First-principles data

Formula	Symmetry	Case	Theory	Remark	Result	observed
MgGaAlSe$_{2}$S$_{2}$	C2, #5	-	HLE17	-	hole conductivity effective mass (directional harmonic mean) 1.499 mₑ	-
Mn$_{2}$GeI$_{6}$	P$\bar{3}$1m, #162	-	LDA+U	not the ground state	hole conductivity effective mass (directional harmonic mean) 1.515 mₑ; maximum local spin moment 4.540 μB	-
Hf$_{2}$ZrS$_{3}$Se$_{3}$	P31m, #157	2D sheet, 3L	r2SCAN+D3(BJ)	-	hole conductivity effective mass (directional harmonic mean) 0.235 mₑ	-
Ag2Zn2TeO6	C2/m	-	r2SCAN+rVV10	-	hole conductivity effective mass (directional harmonic mean) 1.651 mₑ	-
In$_{2}$Al$_{3}$Sb$_{5}$	I$\bar{4}$m2, #119	-	LDA	-	hole conductivity effective mass (directional harmonic mean) 0.088 mₑ	-
ZrSnS$_{4}$	Pmn2$_{1}$, #31	2D sheet, 1-layer slab	rev-vdW-DF2	doubtful: the gap is so narrow that the bands may be inverted	hole conductivity effective mass (directional harmonic mean) 0.333 mₑ	-
CaZnSbH	R$\bar{3}$m, #166	-	PBEsol	-	hole conductivity effective mass (directional harmonic mean) 0.158 mₑ; Hill shear modulus 32.42 GPa; modulus of elasticity (Hill average) 79.48 GPa; elastic stiffness constant C$_{11}$ 101.1 GPa; elastic stiffness constant C$_{12}$ 30.65 GPa	-
Sr$_{2}$In$_{2}$O$_{5}$	C2/m, #12	-	PBEsol	doubtful	hole conductivity effective mass (directional harmonic mean) 1.568 mₑ	-
Y$_{8}$Si$_{3}$Ge$_{5}$O$_{28}$	P1, #1	-	PBEsol	doubtful	hole conductivity effective mass (directional harmonic mean) 5.303 mₑ	-
Cu$_{4}$In$_{2}$Al$_{2}$S$_{6}$TeSe	P1, #1	-	r²SCAN	-	hole conductivity effective mass (directional harmonic mean) 0.488 mₑ; mixing energy relative to Cu$_{2}$InAlS$_{3}$Se and Cu$_{2}$InAlS$_{3}$Te in the P1 structure 3.268 meV/atom	-
AuRhGeSe$_{4}$	Imma, #74	-	r²SCAN	doubtful: the gap is so narrow that the bands may be inverted	hole conductivity effective mass (directional harmonic mean) 0.509 mₑ	-
K4Pd2H6BrCl	Imm2	-	r²SCAN	doubtful	hole conductivity effective mass (directional harmonic mean) 1.037 mₑ	-
LaBrI2	Cmcm	-	rMS-RPBEl	-	hole conductivity effective mass (directional harmonic mean) 0.720 mₑ	-
Na$_{3}$Tl$_{2}$Br$_{5}$	C2/m, #12	-	r²SCAN	-	hole conductivity effective mass (directional harmonic mean) 1.002 mₑ	-
HfSn$_{3}$S$_{5}$Se$_{3}$	Pm, #6	2D sheet, 2L	r2SCAN+rVV10+SOC	-	hole conductivity effective mass (directional harmonic mean) 0.334 mₑ	-
ZnAs$_{2}$	Pna2$_{1}$, #33	-	mBJ	-	hole conductivity effective mass (directional harmonic mean) 0.558 mₑ; median of the optical transition energies 4.324 eV	ZnAs2 (monoclinic, P21/c): hole mass = 2.45 m_e